DFT (r2SCAN) gives an O vacancy in amorphous InGaZnO4 (cooled at 270 K/ps) (168-atom sample no. 3) (remark: a learned potential made the glass; not checked against measurements; the RPA puts such levels lower in energy) a thermodynamic (+2/0) level measured downwards from the conduction band minimum, with the site optimized separately for each charge state of -0.07 eV.